DFT results

Within r2SCAN meta-GGA, the In(Zn) defect in tetragonal BeZnSi2As4 (space group I-4, tetragonal) (1 in every 4 substituted) is found to have a lattice constant a of 5.505 Å, a lattice constant c of 10.82 Å, a mean distance from the doped site to its 4 nearest neighbours of 2.581 Å and a change in volume per atom of 1.466 %.
trigonal CdHgTe2 (space group P3m1, trigonal) was studied in r2SCAN meta-GGA, where its volume equals 35 Å³/atom.
monoclinic W3Se5Te (space group Cm, monoclinic) was studied in MS0 (remark: doubtful: it includes the strain energy of another functional's geometry), where its energy of formation equals -0.4 eV/atom.
The (110) surface of Rh3NiGa2 (space group P4/mmm) (6.3 Å film) was studied in r2SCAN meta-GGA, where its surface energy equals 1.7 J/m2.
Within DFT (PBEsol), the monoclinic In3Al2PSb4(010) surface (space group Cm, monoclinic) (6.6 Å thick film) (remark: doubtful: the gap is so narrow that the bands may be crossed or inverted) is found to have a calculated smallest direct gap of 0.420 eV.
Within optB86b-vdW, the neutral V(Ga) defect in hexagonal Ti6CuGa2 (space group P-62m, hexagonal) (27-atom simulation cell) is found to have a density of states within about 0.4 eV of the Fermi level of 1.468 states/eV per atom.
the trigonal Ni2AuSn2(11-20) surface (space group P3m1, trigonal) (6.4 Å thick film) was studied in HSE06 hybrid DFT, where its calculated band gap equals 0.0 eV.
The neutral Au(Bi) defect in tetragonal Au2Ag2SnBi (space group I4mm, tetragonal) (30-atom simulation cell) was studied in HSE06 hybrid DFT, where its density of states within about 0.4 eV of the Fermi level equals 0.306 states/eV per atom.
Within r2SCAN+D3(BJ), the As(Te) defect (next to 1 Mo and 2 Nb) in triclinic NbMo3Se6Te2 (space group P1, triclinic) (1 in every 4 substituted) is found to have a lattice constant a of 3.341 Å, a lattice constant b of 5.873 Å, a lattice constant c of 13.71 Å, a mean distance from the doped site to its 3 nearest neighbours of 2.569 Å and a change in volume per atom of -1.810 %.
Within PBEsol+DMFT, orthorhombic PtRh5Al6 (space group Cmmm, orthorhombic) is found to have a largest lasting moment of a d shell in the paramagnet of 0.045 μB, a largest instantaneous moment of a d shell of 1.118 μB and a mass enhancement of the quasiparticles of 1.063.
Within BEEF-vdW, hexagonal CaMg6Zn6 (space group P6/mmm, hexagonal) is found to have a density of states within about 0.4 eV of the Fermi level of 0.336 states/eV per atom.
cubic Bi5S8 (space group F-43m, cubic) was studied in r2SCAN+rVV10 (remark: doubtful: the cell's symmetry or starting geometry may have kept it from a lower structure), where its density of states within about 0.4 eV of the Fermi level equals 0.302 states/eV per atom.